PdCuIn4 in P4/mmm | r2SCAN meta-GGA | volume-normalized absorption cross section of a small nanosphere in water (400–700 nm) 11 μm²/μm³ | volume-normalized absorption cross section of a small nanosphere in water (700–1350 nm) 3.3 μm²/μm³